Computed values

Q: What does MACE-MPA-0 (machine-learned potential) give for Ruddlesden-Popper Sr2HfO4 [I4/mmm] (+0.8% biaxial strain in the (100) plane)?
A: The volume per atom is 15.7 Å3/atom.

Task: estimate the GW (G0W0 from PBE) result for lanthanum tantalate [P-4m2].
Answer: calculated E_gap 3.28 eV

Q: What does r²SCAN give for TiNb5N6 (titanium niobium nitride) [Cmmm]?
A: The calculated E_gap is 0.00 eV.

Q: What does PBEsol give for AuCu3-type YTl3?
A: The mean Fermi velocity ⟨vF⟩ is 7.251 10⁵ m/s, the G_VRH is 19.08 GPa, the VRH Young's modulus is 51.42 GPa, the second-order elastic constant C11 is 75.18 GPa, the second-order elastic constant C12 is 46.55 GPa and the second-order elastic constant C44 is 23.13 GPa.

Task: estimate the PBE0+D3(BJ)-ATM result for YSc2In2N5 [Cm].
Answer: calculated E_gap 3.28 eV

Q: What does PBEsol+SOC give for yttrium monotelluride [Fm-3m] (constrained to the LaTe lattice)?
A: The DOS within ~0.2 eV of EF is 0.736 states/eV per atom and the mean Fermi velocity ⟨vF⟩ is 6.333 10⁵ m/s.

Task: estimate the LAK result for W2MoTiSi5 (tungsten molybdenum titanium silicide) [Cm].
Answer: volume per atom 14.2 Å3/atom

Q: What does PET-OMat-S (machine-learned potential) give for 33R-silicon carbide [R3m] (ε_[11-20] = -3%, uniaxial)?
A: The ΔE vs. the undeformed cell is 14.19 meV atom⁻¹ and the uniaxial stress (+ tensile, − compressive) is -14.79 GPa.

Task: estimate the GFN1-xTB (tight binding) result for ordered Ga0.8Al0.2N [I-4].
Answer: volume per atom 12.8 Å3/atom

Q: What does MACE-MPA-0 (machine-learned potential) give for RbV2O5 (rubidium vanadium oxide) [Pmmn]?
A: The B0 is 41 GPa.

Task: estimate the PBEsol result for B2 HfPt (remark: doubtful).
Answer: G_VRH 33.13 GPa, VRH Young's modulus 94.16 GPa, second-order elastic constant C12 186.6 GPa, ν (Hill average) 0.421, polycrystalline P-wave velocity 3.725 km/s and vt (polycrystal) 1.377 km/s

Task: estimate the r²SCAN+D3(BJ) result for Ga6PAs5 [Cm] (-2.25% (001) biaxial strain).
Answer: hole effective mass (harmonic mean over directions) 0.140 m0

Task: estimate the CHGNet 0.3.0 (machine-learned potential) result for rocksalt strontium telluride (-3.6% (111) biaxial strain).
Answer: ΔE vs. the undeformed cell 7.112 meV atom⁻¹ and half-trace of the in-plane stress tensor (compression negative) -0.966 GPa

Q: What does PBEsol give for half-Heusler TaFeSb [F-43m]?
A: The lowest zone-centre optic mode frequency (negative when imaginary) is 184.7 1/cm.

Q: What does vdW-DF-cx give for MoTaSe4 (molybdenum tantalum selenide) [P-6m2]?
A: The calculated E_gap is 0.00 eV.

Task: estimate the PBE result for TiP-type molybdenum monocarbide.
Answer: volume per atom 10.5 Å3/atom

Task: estimate the MACE-MPA-0 (machine-learned potential) result for ordered Sn0.5Ge0.25Si0.25O2 [Cmmm].
Answer: volume per atom 10.6 Å3/atom

Task: estimate the PBEsol result for cesium cobalt trichloride [R-3m] (remark: not the ground state).
Answer: ΔHf -1.20 eV/atom

Q: What does PBEsol give for RuRhNiAl intermetallic [F-43m] (remark: doubtful)?
A: The DOS within ~0.2 eV of EF is 1.347 states/eV per atom.

Q: What does PET-MAD-S 1.6+D3(BJ) (machine-learned potential) give for In2GaAl3N6 [P31m] (P31m order with 33% unlike pairs)?
A: The vt (polycrystal) is 4.198 km/s and the Debye temperature derived from elastic moduli is 607.4 K.

Task: estimate the AM05 result for GeSn2N4 [P21/m] (+1% uniaxial strain along [001]).
Answer: ΔE vs. the undeformed cell 0.468 meV atom⁻¹ and uniaxial stress (+ tensile, − compressive) 0.977 GPa

Q: What does HSE06 give for ordered Si0.5Sn0.25Ge0.25 [P-4m2]?
A: The calculated Eg^dir is 0.870 eV.

Task: estimate the optB88-vdW result for ordered Sn0.75Si0.25O2 [R-3].
Answer: me* 0.13 m0

Q: What does PBE+D3(BJ) give for ordered MoSe1.5Te0.5 [P-3m1] (P-3m1 ordering, 24% unlike pairs)?
A: The relative energy vs. the P3m1 ordering with 6% heteroatomic pairs is 1.081 meV atom⁻¹.